According to SevenNet-0 (machine-learned potential), CsAgCl2 in P4/nmm has a formation energy of -1.31 eV/atom.
At the r²SCAN level, the W-Ru-Ni compound W2RuNi in I4/mmm shows a formation energy of 0.04 eV/atom.
At the PET-OMat-S (machine-learned potential) level, LaYIr2B2N2 in P4mm shows a formation energy of -1.15 eV/atom.
According to DFT-LDA, KTlS (potassium thallium sulfide) in P3m1 has a formation energy of -0.78 eV/atom.
According to HSE, Ga4NP2As in I-42m has a formation energy of -0.40 eV/atom.
At the TM level, La4PAsSb2 in P2/m (remark: doubtful: it includes the strain energy of another functional's geometry) shows a formation energy of -1.43 eV/atom.
At the DFT-LDA level, P2Se in P21/m shows a formation energy of -0.03 eV/atom.
According to PET-OMat-S (machine-learned potential), Y4Fe4B3C in I4mm (remark: doubtful: it relaxed to a cell whose proportions differ from the given one's by over 8%) has a formation energy of -0.35 eV/atom.
At the N12 level, Hf2SnSb3 (hafnium tin antimonide) in P-4m2 shows a formation energy of -0.48 eV/atom.
According to BEEF-vdW, HgCd3S3Se in R3m has a formation energy of -0.51 eV/atom.
According to HSE, AgCu2SiS4 in I-42m (remark: doubtful: it includes the strain energy of another functional's geometry) has a formation energy of -0.44 eV/atom.
According to r²SCAN, SnMgSe2 (tin magnesium selenide) in P63mc (remark: doubtful: it includes the strain energy of another functional's geometry) has a formation energy of -0.84 eV/atom.